Calculated properties

According to RPBE ΔSCF on r2SCAN+rVV10 geometries, a surface Cu atom (bonded to 9 Cu, and to Si of the adsorbate; level with the adsorbate-free surface's top heavy atom) beside intact adsorbed SiF3 on clean Cu(111) (surface coverage 1.14 nm⁻²) (remark: its lab check passed, but had no case like this) has a Cu 2p3/2 binding energy (referenced to the Fermi level, calibrated to one measured line) of 933.24 eV and a binding energy offset of the copper 2p3/2 photoemission peak from the substrate's own peak of 0.43 eV.